GaAl2N3 in P-3m1, +2.4% shear strain between [0001] and [1-100] by DFT (PBEsol) → total energy per atom referenced to zero strain 2.541 meV atom⁻¹, shear stress component 3.899 GPa
SiP in P-3m1, +2% biaxial strain in the (0001) plane, other dimensions held by PET-OMat-S+D3(BJ) (machine-learned potential) → total energy per atom referenced to zero strain 9.834 meV atom⁻¹, mean in-plane normal stress in the tension-positive convention 3.968 GPa
L10 manganese aluminum, -0.8% (110) biaxial strain by HSE03 (remark: doubtful) → total energy per atom referenced to zero strain 1.274 meV atom⁻¹, mean in-plane normal stress in the tension-positive convention -1.612 GPa
CuBS2 in No. 122, +1.5% (100) biaxial strain by DFT (PBEsol) → total energy per atom referenced to zero strain 3.508 meV atom⁻¹, mean in-plane normal stress in the tension-positive convention 2.697 GPa
Hf2GeN4 in I-42d, +1.2% uniaxial strain along [001] by r2SCAN+D3(BJ)-ATM+SOC → total energy per atom referenced to zero strain 1.397 meV atom⁻¹, longitudinal stress in uniaxial tension (+) or compression (−) 2.907 GPa
HfSn4S6Se4 in No. 156, -0.75% (0001) biaxial strain by r2SCAN+D3(BJ)-ATM → total energy per atom referenced to zero strain 1.315 meV atom⁻¹, mean in-plane normal stress in the tension-positive convention -1.173 GPa
zirconium germanate (ZrGeO4) in No. 65, -0.8% (010) biaxial strain by rigid-ion Morse (force field) → total energy per atom referenced to zero strain 3.400 meV atom⁻¹, mean in-plane normal stress in the tension-positive convention -6.273 GPa
CaPtPb2O6 in No. 65, +4.5% strain along [100], no Poisson relaxation by DFT-LDA → total energy per atom referenced to zero strain 18.62 meV atom⁻¹, longitudinal stress in uniaxial tension (+) or compression (−) 8.976 GPa
BaCaZnBi2 in No. 36, (001)-plane biaxial strain: +1.5%, cell clamped out of plane by PET-OMAD-S+D3(BJ) (machine-learned potential) → total energy per atom referenced to zero strain 4.947 meV atom⁻¹, mean in-plane normal stress in the tension-positive convention 1.657 GPa
In4P3As in P3m1, +1.6% uniaxial strain along [0001] by vdW-DF3-opt2 → total energy per atom referenced to zero strain 1.903 meV atom⁻¹, longitudinal stress in uniaxial tension (+) or compression (−) 1.525 GPa
Ba2Ga2TaNbO10 in No. 2, (001)-plane biaxial strain: +2.4%, cell clamped out of plane by DFT (PBEsol) → total energy per atom referenced to zero strain 14.11 meV atom⁻¹, mean in-plane normal stress in the tension-positive convention 6.297 GPa
chalcopyrite copper indium diselenide, (110)-plane biaxial strain: +2.4%, cell clamped out of plane by PET-OMat-S (machine-learned potential) → total energy per atom referenced to zero strain 10.92 meV atom⁻¹, mean in-plane normal stress in the tension-positive convention 2.698 GPa
Sr2MgSb2 in No. 36, -1.6% [001] uniaxial strain by r2SCAN+SOC → total energy per atom referenced to zero strain 0.752 meV atom⁻¹, longitudinal stress in uniaxial tension (+) or compression (−) -0.431 GPa
hexagonal cadmium sulfide, -1.5% [1-100] uniaxial strain by r2SCAN meta-GGA → total energy per atom referenced to zero strain 0.850 meV atom⁻¹, longitudinal stress in uniaxial tension (+) or compression (−) -0.697 GPa
MgZn3Se2Te2 in P3m1, -3.6% biaxial strain in the (0001) plane by r2SCAN+D3(BJ) → total energy per atom referenced to zero strain 23.54 meV atom⁻¹, mean in-plane normal stress in the tension-positive convention -4.204 GPa
magnesium orthosilicate (Mg2SiO4) in No. 164, +1.2% [11-20] uniaxial strain by r2SCAN meta-GGA → total energy per atom referenced to zero strain 0.650 meV atom⁻¹, longitudinal stress in uniaxial tension (+) or compression (−) 1.645 GPa
InGa2AlSb4 in No. 111, (001)-plane biaxial strain: +2%, cell clamped out of plane by r2SCAN+rVV10 → total energy per atom referenced to zero strain 8.443 meV atom⁻¹, mean in-plane normal stress in the tension-positive convention 2.149 GPa
Hf4N in No. 221, -0.75% [001] uniaxial strain by PET-OMat-S (machine-learned potential) → total energy per atom referenced to zero strain 0.495 meV atom⁻¹, longitudinal stress in uniaxial tension (+) or compression (−) -1.192 GPa
TiAu4 in I4/m, +2.4% biaxial strain in the (110) plane by DFT-LDA → total energy per atom referenced to zero strain 12.21 meV atom⁻¹, mean in-plane normal stress in the tension-positive convention 4.902 GPa
B2PAs in No. 115, -1.2% [100] uniaxial strain by r2SCAN meta-GGA → total energy per atom referenced to zero strain 2.159 meV atom⁻¹, longitudinal stress in uniaxial tension (+) or compression (−) -4.490 GPa
CdPbF6 in No. 148, (0001)-plane biaxial strain: +3%, cell clamped out of plane by r2SCAN meta-GGA → total energy per atom referenced to zero strain 2.235 meV atom⁻¹, mean in-plane normal stress in the tension-positive convention 0.657 GPa
Pb2TiNbO6 in No. 123, -1% (001) biaxial strain by CHGNet 0.3.0 (machine-learned potential) → total energy per atom referenced to zero strain 2.039 meV atom⁻¹, mean in-plane normal stress in the tension-positive convention -2.225 GPa
ZnO2 in Pa-3, +0.5% biaxial strain in the (110) plane by PBEsol+D3 → total energy per atom referenced to zero strain 0.458 meV atom⁻¹, mean in-plane normal stress in the tension-positive convention 1.534 GPa
Pt4AgTiCu4 in No. 47, -4.5% (100) biaxial strain by CHGNet 0.3.0 (machine-learned potential) → total energy per atom referenced to zero strain 28.41 meV atom⁻¹, mean in-plane normal stress in the tension-positive convention -7.086 GPa
Zr3S3SeTe2 in Cm, +3% biaxial strain in the (001) plane by optPBE-vdW → total energy per atom referenced to zero strain 18.87 meV atom⁻¹, mean in-plane normal stress in the tension-positive convention 3.585 GPa
CuInSSe in I212121, -1.5% uniaxial strain along [001] by DFT (PBEsol) → total energy per atom referenced to zero strain 0.643 meV atom⁻¹, longitudinal stress in uniaxial tension (+) or compression (−) -0.610 GPa
LiO in P42/mnm, -3% biaxial strain in the (001) plane by PET-MAD-S 1.6 (machine-learned potential) → total energy per atom referenced to zero strain 3.156 meV atom⁻¹, mean in-plane normal stress in the tension-positive convention -1.706 GPa
TaNbCuAl3 in R3m, +2% uniaxial strain along [1-100] by HISS → total energy per atom referenced to zero strain 5.707 meV atom⁻¹, longitudinal stress in uniaxial tension (+) or compression (−) 5.999 GPa
InAlWO6 in No. 163, +3% (0001) biaxial strain by DFT (PBEsol) → total energy per atom referenced to zero strain 21.73 meV atom⁻¹, mean in-plane normal stress in the tension-positive convention 10.31 GPa
rock-salt gallium nitride in No. 225, +3% (110) biaxial strain by TM → total energy per atom referenced to zero strain 23.38 meV atom⁻¹, mean in-plane normal stress in the tension-positive convention 13.57 GPa
ε-Ti2N in P42/mnm, +1.5% uniaxial strain along [110], other dimensions held by GFN1-xTB (tight binding) → total energy per atom referenced to zero strain 2.277 meV atom⁻¹, longitudinal stress in uniaxial tension (+) or compression (−) 3.167 GPa
Sr4SbTe2Cl in No. 139, -1.2% (100) biaxial strain by TM → total energy per atom referenced to zero strain 3.053 meV atom⁻¹, mean in-plane normal stress in the tension-positive convention -1.119 GPa